Simulation summary

## pair of neutral Cl and Xe atoms in vacuum, screened-to-unscreened ratio of the internuclear potential, for the lowest state found
scalar-relativistic r²SCAN results
remark: not checked against measurements
ratio of the interatomic potential to the unscreened nuclear Coulomb repulsion at 2 Å: 0.000606
ratio of the interatomic potential to the unscreened nuclear Coulomb repulsion at 2.2 Å: 0.000268
ratio of the interatomic potential to the unscreened nuclear Coulomb repulsion at 2.4 Å: 8.75e-05
ratio of the interatomic potential to the unscreened nuclear Coulomb repulsion at 2.6 Å: -4.34e-07
ratio of the interatomic potential to the unscreened nuclear Coulomb repulsion at 2.8 Å: -3.65e-05

## pair of neutral Ge and La atoms in vacuum, screened-to-unscreened ratio of the internuclear potential, for the lowest state found
scalar-relativistic r²SCAN results
remark: not checked against measurements; r2SCAN's free La atom has a configuration that isn't the lowest in CCSD(T)
ratio of the interatomic potential to the unscreened nuclear Coulomb repulsion at 1.6 Å: 0.000997
ratio of the interatomic potential to the unscreened nuclear Coulomb repulsion at 1.8 Å: 0.000377
ratio of the interatomic potential to the unscreened nuclear Coulomb repulsion at 2 Å: 2.11e-05
ratio of the interatomic potential to the unscreened nuclear Coulomb repulsion at 2.2 Å: -0.000166
ratio of the interatomic potential to the unscreened nuclear Coulomb repulsion at 2.4 Å: -0.000249

## an isolated pair of neutral Ar and Ti atoms, lowest electronic state found, the interaction energy over the bare nuclei's repulsion
scalar-relativistic r²SCAN results
remark: not checked against measurements
ratio of the interatomic potential to the unscreened nuclear Coulomb repulsion at 0.2 Å: 0.270
ratio of the interatomic potential to the unscreened nuclear Coulomb repulsion at 0.25 Å: 0.216
ratio of the interatomic potential to the unscreened nuclear Coulomb repulsion at 0.3 Å: 0.171
ratio of the interatomic potential to the unscreened nuclear Coulomb repulsion at 0.35 Å: 0.137
ratio of the interatomic potential to the unscreened nuclear Coulomb repulsion at 0.4 Å: 0.111
ratio of the interatomic potential to the unscreened nuclear Coulomb repulsion at 0.45 Å: 0.0909

## pair of neutral Rb and Ta atoms in vacuum, screened-to-unscreened ratio of the internuclear potential, for the lowest state found
scalar-relativistic r²SCAN results
remark: not checked against measurements
ratio of the interatomic potential to the unscreened nuclear Coulomb repulsion at 0.35 Å: 0.0826
ratio of the interatomic potential to the unscreened nuclear Coulomb repulsion at 0.4 Å: 0.0646
ratio of the interatomic potential to the unscreened nuclear Coulomb repulsion at 0.45 Å: 0.0513
ratio of the interatomic potential to the unscreened nuclear Coulomb repulsion at 0.5 Å: 0.0408
ratio of the interatomic potential to the unscreened nuclear Coulomb repulsion at 0.6 Å: 0.0256
ratio of the interatomic potential to the unscreened nuclear Coulomb repulsion at 0.7 Å: 0.0168